Na$_{2}$CaCdSb$_{2}$ in Pmc2$_{1}$, no. 26 by DFT-r2SCAN -> volumetric mass density 4.38 g/cm3, energy relative to the most stable decomposition products -46 meV per atom, E$_{coh}$ per atom 2.49 eV atom⁻¹
BaCr2Te4 in C2/m by DFT-r2SCAN (remark: the magnetic order is undecided) -> maximum magnetic moment on an individual atom 3.22 Bohr magnetons, magnetic polarization J 0.00 T, energy by which FM order is favored over the best competing order -1 meV per magnetic atom
NaBO$_{2}$ in R$\bar{3}$c, no. 167, gap: HSE06, wavelength: 589, thickness: 500 by r²SCAN with independent particles and HSE06's gap, at 589 nm -> index of refraction at λ = 589 nm (if hν is below the direct bandgap) 1.55, Δn at 589 nm (for hν < direct E$_{g}$) 0.101
perovskite EuScO$_{3}$ by DFT-r2SCAN -> E$_{form}$ -3.49 eV atom⁻¹
orthorhombic perovskite GdRuO$_{3}$ by DFT-r2SCAN -> E$_{form}$ -2.38 eV atom⁻¹
RbLiBe2Cl6 in P1 by DFT-PBE -> volumetric mass density 2.16 g/cm3, energy relative to the most stable decomposition products 2 meV per atom, E$_{coh}$ per atom 3.52 eV atom⁻¹
Be$_{4}$P$_{2}$O$_{5}$F$_{8}$ in C2, no. 5 by DFT-PBE -> E$_{form}$ -2.80 eV atom⁻¹
MgAl$_{2}$O(BO$_{3}$)$_{2}$ in P$\bar{3}$1c, no. 163 by DFT-HSE06 -> E$_{form}$ -2.87 eV atom⁻¹